When H diffusion along the Al(111)/Ti-terminated TiN(111) coincidence interface (matched at 13:12 surface cells, rotated by 16.1°, TiN strained by -1.7% and -1.7%) is calculated with DFT-PBEsol (remark: the same calculation in r2SCAN missed its lab check; an idealized interface), the energy of the substitutional H above the most stable state of H there is 0.69 eV and the energy of the interstitial H above the most stable state of H there is 0.00 eV.